{"compound": "a free-standing (111) film of 5 cation layers cut from polar orthorhombic (Pca21) Hf0.5Zr0.5O2", "system": "polar axis c, Hf and Zr in alternate planes, with 1 × (F⁻ added on the positive face and H⁺ added on the negative face) per 45 Å² cell", "method": "one-shot HSE06 on r2SCAN+rVV10 orbitals and geometries", "remark": "not checked against measurements", "surface energy (mean of both faces, relative to the crystal and free HF at 0 K) [J/m²]": 0.85, "energy relative to the bulk monoclinic (P21/c) phase and free HF at 0 K [meV per cation]": 307.5, "energy of the crystal that it was cut from relative to the bulk monoclinic (P21/c) phase [meV per cation]": 66.1, "energy change from the bare film (per pair of charges put on the faces, taking up HF, negative if favorable) [eV]": -2.512}
{"compound": "vacuum-separated ZrO2 (-111) slab containing 5 cation layers and constructed from the monoclinic structure (space group P21/c)", "system": "double-sided HF adsorption, 1 per side per 44 Å² cell", "method": "LDA on r2SCAN+rVV10 geometries", "remark": "not checked against measurements", "surface energy (mean of both faces, relative to the crystal and free HF at 0 K) [J/m²]": 0.52, "energy relative to the bulk monoclinic (P21/c) phase and free HF at 0 K [meV per cation]": 144.5, "energy change from the bare film (per HF taken up, negative if favorable) [eV]": -2.138}
{"compound": "vacuum-separated HfO2 (001) slab containing 6 cation layers and constructed from the monoclinic structure (space group P21/c)", "system": "double-sided H2O adsorption, 1 per side per 26 Å² cell", "method": "one-shot HSE06 on r2SCAN+rVV10 orbitals and geometries", "remark": "the same calculation in r2SCAN+rVV10 missed its lab check", "surface energy (mean of both faces, relative to the crystal and free H2O at 0 K) [J/m²]": 0.46, "energy change from the bare film (per H2O taken up, negative if favorable) [eV]": -1.899}
{"compound": "free-standing (01-11) film of 6 cation layers cut from hexagonal (P-3m1) La2O3", "system": "indexed with a = 3.9 Å, b = 3.9 Å, c = 6.1 Å, (2×1) slab, each surface with 5 adsorbed HF per 55 Å²", "method": "PBEsol on r2SCAN+rVV10 geometries", "remark": "not checked against measurements", "surface energy (mean of both faces, relative to the crystal and free HF at 0 K) [J/m²]": -1.80, "energy relative to the bulk hexagonal (P-3m1) phase and free HF at 0 K [meV per cation]": -511.3, "energy change from the bare film (per HF taken up, negative if favorable) [eV]": -1.719}
{"compound": "VAl3", "space_group": "I4/mmm", "system": "(211) surface, outer planes as cut: Al/Al/Al/V at depths of 0.0/0.4/0.8/1.2 Å, axes: 3.8 × 3.8 × 8.3 Å", "method": "rev-vdW-DF2", "remark": "not checked against measurements", "surface energy (at mid-range chemical potentials) [J/m²]": 1.79, "surface energy (Al-poor limit) [J/m²]": 1.91, "surface energy (Al-rich limit) [J/m²]": 1.68}
{"compound": "Ni2Si", "space_group": "Pnma", "system": "(100) surface, outer planes as cut: Si/Ni/Ni/Ni at depths of 0.0/0.2/0.9/1.3 Å, axes: 5.0 × 3.7 × 7.0 Å", "method": "optB88-vdW//rev-vdW-DF2", "remark": "not checked against measurements", "surface energy [J/m²]": 2.37}
{"compound": "isolated TiO2(100) slab of 8 cation layers cleaved from bulk anatase (I41/amd)", "system": "pristine surfaces, 2D lattice optimized, areas of the initial as-cut cell", "method": "one-shot HSE06 on r2SCAN+rVV10 orbitals and geometries", "remark": "not checked against measurements", "surface energy (mean of both faces) [J/m²]": 0.67}
{"compound": "NiSi", "space_group": "Pnma", "system": "(201) surface, outer planes as cut: Ni/Si/Si/Ni at depths of 0.0/0.4/0.6/1.0 Å, axes: 5.2 × 3.4 × 5.6 Å", "method": "rev-vdW-DF2", "remark": "not checked against measurements", "surface energy [J/m²]": 2.23}
{"compound": "RuAl", "space_group": "Pm-3m", "system": "(6 -1 1) surface, unreconstructed, vicinal to Al-ended (100), lowest-energy edge termination in PBEsol at midway chemical potentials, whose least coordinated atom is Al with 6 neighbours, stoichiometric", "method": "PBEsol", "remark": "not checked against measurements", "surface energy (chemical potentials midway between the pure elements' limits) [J/m²]": 1.72}
{"compound": "unsupported (11-20) slab of corundum-type α-Ga2O3 (space group R-3c) containing 6 cation layers", "system": "hkl in the 5.0 × 5.0 × 13.4 Å cell setting, 2 H2O/39 Å² adsorbed on each face", "method": "LDA on r2SCAN+rVV10 geometries", "remark": "the same calculation in r2SCAN+rVV10 missed its lab check", "surface energy (mean of both faces, relative to the crystal and free H2O at 0 K) [J/m²]": 0.10, "energy change from the bare film (per H2O taken up, negative if favorable) [eV]": -2.011}
{"compound": "freestanding (100)-oriented film of rocksalt MgO (Fm-3m, 8 cation layers thick)", "system": "cell: 2×2, cell area: 35 Å², HF uptake: 2 per face per cell", "method": "one-shot HSE06 on r2SCAN+rVV10 orbitals and geometries", "remark": "not checked against measurements", "surface energy (mean of both faces, relative to the crystal and free HF at 0 K) [J/m²]": -0.12, "energy relative to the bulk rock salt (Fm-3m) phase and free HF at 0 K [meV per cation]": -17.1, "energy change from the bare film (per HF taken up, negative if favorable) [eV]": -1.209}